DFT results

Pd2Sb [P63/mmc]
functional: DFT-r2SCAN
hyperbolic bandwidth: 0.00 eV
C*ab: 7
lightness L*: 78
a* (+ red, − green): -1
CIELAB b*: 7
minimum plasma energy over polarizations: 5.13 eV

PbHgPd₂ [Fm3̄m]
functional: DFT-r2SCAN
hyperbolic bandwidth: 0.00 eV
C*ab: 9
lightness L*: 81
a* (+ red, − green): 1
CIELAB b*: 9
minimum plasma energy over polarizations: 6.48 eV

CdHg₄Se₅ [I4̄m2]
functional: r²SCAN+rVV10
hyperbolic bandwidth: 0.00 eV
C*ab: 5
lightness L*: 64
a* (+ red, − green): -5
CIELAB b*: 1
planar-surface αs: 71 %

PbBa₂Sb₂ [Immm]
functional: r²SCAN+rVV10
hyperbolic bandwidth: 0.00 eV
C*ab: 5
lightness L*: 70
a* (+ red, − green): 4
CIELAB b*: -3
minimum plasma energy over polarizations: 1.96 eV

Cd₂MgSr [Fm3̄m]
functional: DFT-r2SCAN
hyperbolic bandwidth: 0.00 eV
C*ab: 14
lightness L*: 86
a* (+ red, − green): 0.00
CIELAB b*: 14
minimum plasma energy over polarizations: 5.52 eV

NiYSb₂ [P4/nmm]
functional: r²SCAN+rVV10
hyperbolic bandwidth: 0.00 eV
C*ab: 9
lightness L*: 73
a* (+ red, − green): 3
CIELAB b*: -9
minimum plasma energy over polarizations: 2.56 eV

MgAl6Si4 [R-3c]
functional: DFT-r2SCAN
hyperbolic bandwidth: 0.00 eV
C*ab: 1
lightness L*: 93
a* (+ red, − green): -1
CIELAB b*: 1
minimum plasma energy over polarizations: 3.74 eV

Au₃Cs [R3̄m]
functional: DFT-r2SCAN
hyperbolic bandwidth: 1.24 eV
C*ab: 4
lightness L*: 74
a* (+ red, − green): 3
CIELAB b*: 2
minimum plasma energy over polarizations: 2.16 eV

Ga₃BaGe [I4mm]
functional: DFT-r2SCAN
hyperbolic bandwidth: 0.00 eV
C*ab: 3
lightness L*: 81
a* (+ red, − green): 1
CIELAB b*: -3
minimum plasma energy over polarizations: 1.89 eV

Y4SbTe3 [Pm-3m]
functional: DFT-r2SCAN
hyperbolic bandwidth: 0.00 eV
C*ab: 8
lightness L*: 52
a* (+ red, − green): -1
CIELAB b*: -8
minimum plasma energy over polarizations: 4.96 eV

CdHg₅Mg₂Li₂ [P4/mmm]
functional: DFT-r2SCAN
hyperbolic bandwidth: 0.00 eV
C*ab: 1
lightness L*: 93
a* (+ red, − green): -1
CIELAB b*: 0.00
minimum plasma energy over polarizations: 6.83 eV

Bi2Pd2Te5 [P-3m1]
functional: DFT-r2SCAN
hyperbolic bandwidth: 0.00 eV
C*ab: 1
lightness L*: 91
a* (+ red, − green): 0.00
CIELAB b*: 1
minimum plasma energy over polarizations: 4.76 eV